MgO (space group Fm-3m), Sc on Mg's site next to a vacancy of O | hybrid DFT (HSE06) (remark: shallow levels aren't counted) | highest thermodynamically stable charge state: 3 e | q<sub>min</sub> (most negative stable charge): 0 e
diamond cubic Si (space group Fd-3m), Pt on Si's site next to interstitial Si | hybrid DFT (HSE06) (remark: Pt_Si–Si_i(+1) has rearranged away from the named sites; shallow levels aren't counted) | highest thermodynamically stable charge state: 1 e
monoclinic HfO<sub>2</sub>, Nb–S defect pair (Nb<sub>Hf</sub>–S<sub>O</sub>) | hybrid DFT (HSE06) (remark: Nb_Hf–S_O(+7) may not be converged; a level of Nb_Hf–S_O may be missing; shallow levels aren't counted) | highest thermodynamically stable charge state: 7 e
cassiterite (SnO<sub>2</sub>), Zn–H defect pair (Zn<sub>Sn</sub>–H<sub>i</sub>) | hybrid DFT (HSE06) (remark: the host may rearrange around Zn_Sn–H_i(+1); shallow levels aren't counted) | highest thermodynamically stable charge state: 1 e
wurtzite GaN, C–Ca defect pair (C<sub>Ga</sub>–Ca<sub>Ga</sub>) | hybrid DFT (HSE06) (remark: shallow levels aren't counted) | highest thermodynamically stable charge state: 1 e | q<sub>min</sub> (most negative stable charge): 0 e
bixbyite In<sub>2</sub>O<sub>3</sub> (space group Ia-3), Hf–F defect pair (Hf<sub>In</sub>–F<sub>i</sub>) | hybrid DFT (HSE06) (remark: Hf_In–F_i can rearrange into a lower defect; shallow levels aren't counted) | highest thermodynamically stable charge state: 1 e | q<sub>min</sub> (most negative stable charge): 0 e
alpha-Al<sub>2</sub>O<sub>3</sub> (space group R-3c), vacancy on the O sublattice | hybrid DFT (HSE06) (remark: shallow levels aren't counted) | highest thermodynamically stable charge state: 2 e | q<sub>min</sub> (most negative stable charge): -2 e
alpha-quartz SiO<sub>2</sub>, Ga–Li defect pair (Ga<sub>Si</sub>–Li<sub>i</sub>) | hybrid DFT (HSE06) (remark: Ga_Si–Li_i can rearrange into a lower defect; shallow levels aren't counted) | highest thermodynamically stable charge state: 1 e
wurtzite AlN, Zr–N defect pair (Zr<sub>Al</sub>–N<sub>i</sub>) | hybrid DFT (HSE06) (remark: shallow levels aren't counted) | highest thermodynamically stable charge state: 2 e | q<sub>min</sub> (most negative stable charge): -2 e
cubic Y2O3 (space group Ia-3), interstitial O next to interstitial O | hybrid DFT (HSE06) (remark: shallow levels aren't counted) | highest thermodynamically stable charge state: 2 e
4H-SiC, F–Ga defect pair (F<sub>C</sub>–Ga<sub>Si</sub>) | hybrid DFT (HSE06) (remark: shallow levels aren't counted) | highest thermodynamically stable charge state: 2 e | q<sub>min</sub> (most negative stable charge): 0 e
ZrSiO4 (space group I41/amd), Al on Si's site next to P on Si's site | hybrid DFT (HSE06) (remark: shallow levels aren't counted) | highest thermodynamically stable charge state: 1 e | q<sub>min</sub> (most negative stable charge): -2 e
GaSb-I, gallium–antimony divacancy (V<sub>Ga</sub>–V<sub>Sb</sub>) | hybrid DFT (HSE06) (remark: shallow levels aren't counted) | highest thermodynamically stable charge state: 0 e | q<sub>min</sub> (most negative stable charge): -2 e
monoclinic ZrO<sub>2</sub>, F–La defect pair (F<sub>O</sub>–La<sub>Zr</sub>) | hybrid DFT (HSE06) (remark: the host may rearrange around F_O–La_Zr(+2); shallow levels aren't counted) | highest thermodynamically stable charge state: 2 e
cubic Sc<sub>2</sub>O<sub>3</sub>, H in an interstitial position | hybrid DFT (HSE06) (remark: shallow levels aren't counted) | highest thermodynamically stable charge state: 1 e | q<sub>min</sub> (most negative stable charge): -1 e
β-Ga<sub>2</sub>O<sub>3</sub> (space group C2/m), S–O defect pair (S<sub>O</sub>–O<sub>i</sub>) | hybrid DFT (HSE06) (remark: S_O–O_i(+4) can rearrange into a lower defect; S_O–O_i(+4) may not be converged; the host may rearrange around S_O–O_i(+4); shallow levels aren't counted) | highest thermodynamically stable charge state: 4 e